DFT results

MoOI$_{3}$ adsorbed on the Si-terminated (10$\bar{1}$1) surface of hexagonal MoSi$_{2}$ | RPBE//rev-vdW-DF2 (remark: the same calculation in rev-vdW-DF2 missed its lab check; the surface itself rearranges) | adsorption energy (negative if bound) -1.63 eV | formation energy (against Mo(s), HI(g), H2O(g) and H2(g)) -2.59 eV
Si2H6 adsorbed on Si-terminated PtSi(011) (axes b < a < c) | optB88-vdW//rev-vdW-DF2 (remark: the same calculation in rev-vdW-DF2 missed its lab check) | adsorption energy (negative if bound) -0.44 eV | formation energy (against SiH4(g) and H2(g)) -0.31 eV
InMe2(OiPr) adsorbed on bare Cu(111), coverage 0.67 × 10¹⁴ cm⁻², molecular state | rev-vdW-DF2 (remark: the same calculation in r2SCAN+rVV10 missed its lab check; counts from the monomer, though the vapour can be largely dimers; at best metastable, as a reacted form is lower in r2SCAN+rVV10) | adsorption energy (negative if bound) -1.75 eV
SiH$_{2}$Cl$_{2}$ on fluorinated anatase TiO$_{2}$(101), 5.2 terminal + 5.2 bridging F per nm², coverage 0.86 × 10¹⁴ cm⁻², molecular state | RPBE-D3//r²SCAN+rVV10 (remark: not checked against measurements) | adsorption energy (negative if bound) -0.33 eV
Zr(NMe2)4 adsorbed on Ge(100)-(2×1), with one Cl on each dimer atom, coverage 0.78 per nm², intact | r²SCAN+rVV10 (remark: not checked against measurements; the gap nearly closes, so it's sensitive to the cell and method; at best metastable, as a reacted form is lower in r2SCAN+rVV10) | adsorption energy (negative if bound) -0.66 eV
GaMe3 adsorbed on a free sheet of graphene, coverage 0.77 × 10¹⁴ cm⁻², molecular state | RPBE-D3//r²SCAN+rVV10 (remark: not checked against measurements) | adsorption energy (negative if bound) -0.48 eV
F adatom on amorphous InGaZnO$_{4}$ with 6.9 OH/nm², coverage of 0.86 nm⁻² | ωB97M-V//r²SCAN+rVV10 (remark: not checked against measurements; one small patch, and a learned potential made the glass; the surface is metastable, as it has a lower form) | adsorption energy (negative if bound) -1.89 eV | adsorption energy (against half a free F2 molecule) -1.07 eV
PH$_{3}$ on the α-cristobalite SiO$_{2}$(101) facet with 4.9 Si–CH$_{3}$ moieties per nm², coverage 0.61 × 10¹⁴ cm⁻², molecular state | r²SCAN+rVV10 (remark: not checked against measurements) | adsorption energy (negative if bound) -0.18 eV
atomic I adsorbed on Si/Ti-terminated C54-TiSi2(131) (axes a < b < c) | r²SCAN+rVV10//rev-vdW-DF2 (remark: the same calculation in rev-vdW-DF2 missed its lab check) | adsorption energy (negative if bound) -3.24 eV | formation energy (against HI(g) and H2(g)) -2.15 eV
Hf(OMe)4 adsorbed on amorphous Al2O3 with 7.2 OH per nm², coverage 0.90 per nm², intact | rev-vdW-DF2//r²SCAN+rVV10 (remark: not checked against measurements; partly dissociated, with a bond stretched by over 18%; one small patch, and a learned potential made the glass; counts from the monomer, though the vapour can be largely dimers; the surface is metastable, as it has a lower form; a bond of the surface opens) | adsorption energy (negative if bound) -2.45 eV
H$_{2}$S on the chlorinated monoclinic HfO$_{2}$($\bar{1}$11) slab, terminal Cl at 2.3 nm⁻² and bridging Cl at 6.9 nm⁻², coverage 0.76 × 10¹⁴ cm⁻², molecular state | HSE06-D3//r²SCAN+rVV10 (remark: not checked against measurements) | adsorption energy (negative if bound) -0.32 eV
AlMe2(OiPr) adsorbed on Si(100)-(2×1), with one F on each dimer atom, coverage 0.85 × 10¹⁴ cm⁻², molecular state | rev-vdW-DF2//r²SCAN+rVV10 (remark: not checked against measurements; counts from the monomer, though the vapour can be largely dimers; at best metastable, as a reacted form is lower in r2SCAN+rVV10) | adsorption energy (negative if bound) -1.12 eV
CH$_{3}$N(CH$_{3}$)CH$_{2}$C(CH$_{3}$)O on Ni-terminated δ-Ni$_{2}$Si(100), axes b < a < c | r²SCAN+rVV10//rev-vdW-DF2 (remark: the same calculation in rev-vdW-DF2 missed its lab check) | adsorption energy (negative if bound) -2.35 eV | formation energy (against CH4(g), H2O(g), NH3(g) and H2(g)) 3.76 eV
C6H6 adsorbed on Ru(10-11) | r²SCAN+rVV10//rev-vdW-DF2 (remark: the same calculation in rev-vdW-DF2 missed its lab check) | adsorption energy (negative if bound) -3.08 eV | formation energy (against CH4(g) and H2(g)) 4.19 eV
HNEtMe adsorbed on β-Si3N4(0001) with 6.0 NH2 and 6.0 NH per nm², coverage 0.67 × 10¹⁴ cm⁻², molecular state | HSE06-D3//r²SCAN+rVV10 (remark: not checked against measurements) | adsorption energy (negative if bound) -0.46 eV
NH3 adsorbed on bare W(110), coverage 0.88 per nm², intact | RPA@PBEsol//r²SCAN+rVV10 (remark: not checked against measurements) | adsorption energy (negative if bound) -1.17 eV
otherwise bare RuO$_{2}$(110) surface with adsorbed acetylacetone enol, coverage 0.85 × 10¹⁴ cm⁻², molecular state | vdW-DF2 (remark: the same calculation in r2SCAN+rVV10 missed its lab check; at best metastable, as a reacted form is lower in r2SCAN+rVV10) | adsorption energy (negative if bound) -1.21 eV
CF$_{2}$ on unpassivated GaN(10$\bar{1}$0), coverage 1.01 × 10¹⁴ cm⁻², molecular state | rev-vdW-DF2//r²SCAN+rVV10 (remark: not checked against measurements; a bond of the surface opens) | adsorption energy (negative if bound) -2.54 eV
AlCl₃ adsorbate on dimerized Si₀.₅Ge₀.₅(100), 2×1 reconstruction, every dimer atom carrying exactly one Cl, coverage 0.82 × 10¹⁴ cm⁻², molecular state | RPBE-D3//r²SCAN+rVV10 (remark: not checked against measurements; one random arrangement of the alloy; counts from the monomer, though the vapour can be largely dimers) | adsorption energy (negative if bound) -0.41 eV
Al(CH$_{3}$CH(CH$_{2}$)CH$_{3}$)3 adspecies on the (110) surface of Al/Rh-terminated RhAl | optB88-vdW//rev-vdW-DF2 (remark: the same calculation in rev-vdW-DF2 missed its lab check; some starts fell apart, so it may be short-lived) | adsorption energy (negative if bound) -1.77 eV | formation energy (against Al(s), CH4(g) and H2(g)) 5.81 eV
CO adsorbed on Mo(110), with half a layer of O in threefold hollows (2×1), coverage 0.89 per nm², intact | RPA@PBEsol//r²SCAN+rVV10 (remark: not checked against measurements) | adsorption energy (negative if bound) -0.71 eV
atomic O adsorbed on bare GaSb(110), coverage 0.63 per nm² | ωB97M-V//r²SCAN+rVV10 (remark: the same calculation in r2SCAN+rVV10 missed its lab check) | adsorption energy (negative if bound) -4.63 eV | adsorption energy (against half a free O2 molecule) -1.95 eV
atomic Cl adsorbed on bare 4H-SiC(11-20), coverage of 0.93 nm⁻² | rev-vdW-DF2//r²SCAN+rVV10 (remark: the same calculation in r2SCAN+rVV10 missed its lab check) | adsorption energy (negative if bound) -3.41 eV | adsorption energy (against half a free Cl2 molecule) -1.99 eV
cyclo-CH(SiCl$_{3}$)CHCHCHCH adsorbed on the Co/Si-terminated CoSi(100) surface | rev-vdW-DF2 (remark: this method missed its lab check) | adsorption energy (negative if bound) -1.58 eV | formation energy (against HCl(g), SiH4(g), CH4(g) and H2(g)) 1.86 eV
HfCl4 adsorbed on a free monolayer of MoS2, with one top S in 16 missing, coverage 0.72 per nm², intact | RPA+rSE@PBEsol//r²SCAN+rVV10 (remark: not checked against measurements) | adsorption energy (negative if bound) -0.53 eV
trimethylgallium molecule adsorbed on the bare (110) surface of In$_{0.5}$Ga$_{0.5}$As, coverage 0.69 × 10¹⁴ cm⁻², molecular state | RPBE-D3//r²SCAN+rVV10 (remark: the same calculation in r2SCAN+rVV10 missed its lab check; the alloy is an ordered stand-in; at best metastable, as a reacted form is lower in r2SCAN+rVV10) | adsorption energy (negative if bound) -0.78 eV
WF6 adsorbed on bare α-MoO3(010), coverage 0.77 per nm², intact | HSE06-D3//r²SCAN+rVV10 (remark: not checked against measurements) | adsorption energy (negative if bound) -0.37 eV
iPrOH adsorbed on hydroxylated monoclinic ZrO2(-111), with 4.5 bridging OH per nm², coverage 0.75 per nm², intact | r²SCAN+rVV10 (remark: not checked against measurements; a bond of the surface opens) | adsorption energy (negative if bound) -1.40 eV
Hhfac adsorbed on Rh(211), Hhfac: hexafluoroacetylacetone (enol) | rev-vdW-DF2 (remark: this method missed its lab check) | adsorption energy (negative if bound) -2.17 eV | formation energy (against H2O(g), CH4(g), HF(g) and H2(g)) 7.58 eV
SiI$_{3}$CH$_{3}$ adsorbed on the Si-terminated TiSi(210) surface (b < c < a) | optB88-vdW//rev-vdW-DF2 (remark: the same calculation in rev-vdW-DF2 missed its lab check; an adsorbate has partly split; some starts fell apart, so it may be short-lived) | adsorption energy (negative if bound) -2.01 eV | formation energy (against CH4(g), SiH4(g), HI(g) and H2(g)) -4.02 eV
GaMe3 adsorbed on a free monolayer of h-BN, coverage 0.74 × 10¹⁴ cm⁻², molecular state | ωB97M-V//r²SCAN+rVV10 (remark: not checked against measurements) | adsorption energy (negative if bound) -0.60 eV
AlMe2Cl adsorbed on fluorinated wurtzite ZnO(10-10), with 11.9 F per nm², coverage 0.75 × 10¹⁴ cm⁻², molecular state | rev-vdW-DF2//r²SCAN+rVV10 (remark: not checked against measurements; counts from the monomer, though the vapour can be largely dimers; the surface is metastable, as it has a lower form; at best metastable, as a reacted form is lower in r2SCAN+rVV10; a bond of the surface opens) | adsorption energy (negative if bound) -1.69 eV